Computed values

compound, symmetry, measured, theory, remark, energy of formation [eV per atom]
Mo3C2, P4/mbm, "Mo3C2 (phase not stated): formation enthalpy = -64 kJ/mol, or -0.133 eV/atom", PET-MAD-S 1.6 (machine-learned potential), -, 0.17
CrNbHfN3, "C2/c, #15", -, PET-OMat-S (machine-learned potential), -, -1.07
ordered TiTa0.5Nb0.5CuAl5, "I4/mmm, #139", -, PBEsol, -, -0.25
Zr2Nb4TaMoGe4, I4mm, -, r2SCAN, -, -0.47
CoRu2Pd, P4/mmm, -, MACE-MPA-0 (machine-learned potential), -, 0.21
ordered Mg0.8Hg0.2S, "R-3m, #166", -, BLYP, doubtful: it includes the strain energy of another functional's geometry, -1.21
SnNbTiHf, "P4mm, #99", -, PBEsol+SOC, -, -0.30
BiTiO3, "Pm-3m, #221", -, PBEsol, -, -2.06
NbZr2HfTe8, "P2/m, #10", -, TM, doubtful: it includes the strain energy of another functional's geometry, -0.79
Ni2CuTi5, "P4/mmm, #123", -, PBEsol, -, -0.16
TaPtSi, Cmcm, -, PET-OMat-S (machine-learned potential), -, -0.53
AlSBr, P3m1, -, MS0, doubtful: it includes the strain energy of another functional's geometry, -1.24
Li3BiTe4, I4/mmm, -, LDA, doubtful: it includes the strain energy of another functional's geometry, -0.48
SrIrRu, Imma, -, SevenNet-0 (machine-learned potential), -, -0.03
Ti2TaNbNi2Al10, I4/mmm, -, SevenNet-l3i5 (machine-learned potential), -, -0.37
Ga3Zn3Ag2, "R32, #155", -, PET-OMat-S (machine-learned potential), -, -0.01
GaAlCoY, "Cmc21, #36", -, r2SCAN, -, -0.53
ordered Mg0.375Hg0.25Zn0.375S, "P3m1, #156", -, HSE06, -, -0.96
IrSbTe, "P21/c, #14", -, mBEEF, -, -0.50
Zr2Hf4TaMoGe4, I4mm, -, r2SCAN, -, -0.36
Zr2LaNaO6, "R3, #146", -, HSE06, doubtful: it includes the strain energy of another functional's geometry, -3.36
In4Ag2Au, "C2/m, #12", -, HSE06, -, -0.11
ordered Sn0.25Si0.75Se2, "C2, #5", -, r2SCAN, -, -0.48
Al2CoPd2MnTi2, "P-4m2, #115", -, PET-OMat-S (machine-learned potential), -, -0.58
PtNb2S6, P1, -, r²SCAN+D3(BJ), -, -0.94
CoCu4Al2, R-3m, -, HSE06, doubtful, -0.10
CuAg3Co3Ir, "P-4m2, #115", -, OFR2, doubtful: it includes the strain energy of another functional's geometry, 0.41
HgPbS2, P-4m2, -, PBEsol, -, -0.21
Mo3TiS2Te6, "P3m1, #156", -, r2SCAN, doubtful: it includes the strain energy of another functional's geometry, -0.50
Ba2Ir3O8, C2/m, -, LDA, doubtful: it includes the strain energy of another functional's geometry, -1.88
CIn4Cl6O, "R3m, #160", -, MS1, doubtful: it includes the strain energy of another functional's geometry, -0.76
CuAgGa2S3Te, Cm, -, PBEsol, -, -0.43